- AlF₃ (aluminium fluoride), recoil event initiated on the aluminum sublattice, α-AlF₃, coordination 6 (F), 176-atom cell at 0 K, knock-on direction ≈3° from [101̄0] and 40° from the nearest bonded neighbour, miss distance 1.1 Å to the F atom 1.4 Å ahead, single run with 81 eV recoil energy: r2SCAN molecular dynamics distance of the struck atom from its site (at 408.01 fs) 4.96 Å, distance of the struck atom from its site (at 610.06 fs) 4.39 Å
- Si₂N₂O (disilicon dinitride oxide), recoil event initiated on the nitrogen sublattice, sinoite-type, a > b > c, coordinated by 3 Si, 200-atom cell, T = 0 K, initial velocity ~3° from directly away from one bonded atom, 60° from a bond vector toward a neighbor, 14° to c, aimed to miss the N atom 2.5 Å ahead by 1.1 Å, one run at a recoil energy of 15.7 eV: r2SCAN molecular dynamics distance of the struck atom from its site (at 26.46 fs) 2.05 Å, distance of the struck atom from its site (at 41.08 fs) 2.35 Å, distance of the struck atom from its site (at 60.53 fs) 2.58 Å, distance of the struck atom from its site (at 88.12 fs) 2.76 Å, distance of the struck atom from its site (at 130.22 fs) 2.53 Å, distance of the struck atom from its site (at 196.89 fs) 2.64 Å
- GaSb (gallium antimonide) in F4̄3m, recoil event initiated on the antimony sublattice, 144-atom simulation box at 0 K, individual trajectory at recoil energy 17.2 eV, 4 bonded Ga neighbours, impulse along [-0.08 -1 -0.75] at 33° to the direction towards one of them, Sb atom 4.3 Å forward along the recoil axis and 0.7 Å off it: r2SCAN molecular dynamics distance of the struck atom from its site (at 75.79 fs) 2.61 Å, distance of the struck atom from its site (at 113.71 fs) 3.01 Å, distance of the struck atom from its site (at 173.84 fs) 3.14 Å, distance of the struck atom from its site (at 256.34 fs) 3.22 Å, distance of the struck atom from its site (at 383.84 fs) 3.21 Å, distance of the struck atom from its site (at 578.84 fs) 2.10 Å